When the reaction O-H* + Cu(acac)2 → O-Cu(acac)* + Hacac (first ligand exchange) on alpha-cristobalite SiO₂ (101) surface, single silanol coverage 4.9 /nm² (A = 1.63 nm² per surface cell) is calculated with r2SCAN+rVV10, the Cu–O distance for the bond formed in the reaction, in the product is 1.79 Å.
When the reaction OH* + Hacac → acac* + H2O (Hacac = acetylacetone (enol)) on Cu₂O(100) model of the Cu native oxide, with 5.6 bridging OH sites per nm² (A = 1.43 nm² per cell) is calculated with r2SCAN+rVV10, the Cu-O distance of the bond formed in the reaction, in the product geometry is 1.91 Å.